Simulation summary

orthorhombic InOF(011) covered by cubic Li₂AgSb(110) was studied in r2SCAN+rVV10, where its work of separation equals 1.29 J/m², its shortest distance across equals 1.78 Å and its interface dipole equals -0.359 eV.
Within r2SCAN+rVV10, monoclinic Al₂O₃(100) covered by rhombohedral NaHoS₂(10-14) is found to have a work of separation of 0.369 J/m², a shortest distance across of 2.86 Å and an interface dipole of 0.414 eV.
cubic RuAl(111) on a trigonal SnS₂(0001) substrate was studied in r2SCAN+rVV10 with HSE06 band edges (remark: this method failed a lab check: a barrier's change between two metals on one substrate), where its electron barrier equals 0.140 eV and its hole barrier equals 2.14 eV.
the GaAs₀.₃₇₅Sb₀.₆₂₅/In₀.₂₅Ga₀.₇₅As heterojunction on GaAs₀.₃₇₅Sb₀.₆₂₅(110) was studied in HSE06+SOC, where its electron barrier from the first layer into the second equals -0.599 eV, its hole barrier from the first layer into the second equals 0.368 eV, its computed first layer's gap equals 0.607 eV and its computed second layer's gap equals 0.377 eV.
Fd-3m Co3O4(100) on Pm-3m BaSnO3(100) was studied in r2SCAN+rVV10 with HSE06 band edges, where its valence offset (film less substrate) equals -0.550 eV and its conduction offset (film less substrate) equals 0.0662 eV.
tetragonal MgH₂(101) covered by tetragonal MgF₂(101), lattice match 3 was studied in r2SCAN+rVV10, where its work of separation equals 1.68 J/m², its shortest distance across equals 1.97 Å and its interface dipole equals 0.201 eV.
Within r2SCAN+rVV10, Fm-3m CoSi2(111) on Pnma Co2Si(001) is found to have a work of separation of 3.59 J/m², a shortest distance across of 2.16 Å and a contact potential of 0.447 eV.
Within r2SCAN+rVV10 with HSE06 band edges, Fm-3m Pd(110) on Pmc21 ScAlN2(110) [wurtzite (10-10)] (remark: this method failed a lab check: a barrier's change between two metals on one substrate) is found to have an electron barrier of 2.59 eV and a hole barrier of 1.62 eV.
Within r2SCAN+rVV10, Sc2CrC3 (Pbam) is found to have a work of adhesion to Cu(111) by r2SCAN+rVV10 of 3.36 J/m² and a wetting ratio with Cu(111) by r2SCAN+rVV10 of 0.902.
Within r2SCAN+rVV10 with HSE06 band edges, the hexagonal ZnS(10-10) [4H polytype]/tetragonal InGaP₂(001) [zincblende (100)] interface is found to have a valence offset (film less substrate) of -0.944 eV and a conduction offset (film less substrate) of 0.717 eV.
Within r2SCAN+rVV10, MAX-phase Ti₂GaN(0001) covered by cubic FeNi₃(111) is found to have a work of separation of 5.05 J/m², a shortest distance across of 2.36 Å and a contact potential of 0.0995 eV.
trigonal Ta₂C(0001) on a cubic Cs₂GeF₆(111) substrate was studied in r2SCAN+rVV10 with HSE06 band edges (remark: this method failed a lab check: a barrier's change between two metals on one substrate), where its electron barrier equals 1.49 eV and its hole barrier equals 7.30 eV.